DFT results

1. IrAuS4 [P2/m], +2.25% biaxial strain in the (001) plane: HSE06 hybrid DFT longest distance from Ir to its first shell of neighbours 2.396 Å, strain normal to the (001) plane -0.695 %